DFT results

* rhombohedral Ba3CaO4 (R-3m): DFT-HSE06 calculated band gap 3.52 eV
* Y6ZrN6F2 (R-3m): DFT-r2SCAN mean surface energy of the equilibrium shape 0.33 J/m², share of the equilibrium shape on its main form of face 81 %, flatness of the equilibrium shape 8.76, elongation of the equilibrium shape 1, sphericity of the equilibrium shape 0.46
* orthorhombic CsSrTaO4 (Pnma): DFT-r2SCAN formation energy -2.90 eV per atom
* tetragonal CaZr(AsO4)2 (I-4m2): DFT-HSE06 calculated band gap 5.82 eV
* orthorhombic Cs8(N3)7(OH) (Pmm2): DFT-r2SCAN electron self-trapping energy 1.04 eV, depth of the self-trapped electron's level 3.38 eV
* tetragonal Al4SnSb2Te (P-42m): DFT-r2SCAN density 4.14 g/cm³, energy above competing phases 48 meV/atom, cohesive energy 3.33 eV/atom
* triclinic CsAgHg2Si2Te6 (P-1): DFT-PBEsol calculated least direct gap 1.11 eV
* AcB6 (P-6m2): DFT-r2SCAN bulk modulus 116 GPa
* monoclinic PdP2 (C2/c): DFT-r2SCAN shear modulus 66 GPa, Young's modulus 167 GPa
* monoclinic BiCuRuS4 (P21): DFT-r2SCAN electronic permittivity by r2SCAN 15.94
* orthorhombic Ba16HgPt7O24 (Amm2): DFT-HSE06 calculated band gap 1.36 eV
* triclinic CaMgAl2Si2N6 (P1), (0 1 0) face: DFT-r2SCAN (remark: may be polar) surface energy 1.92 J/m²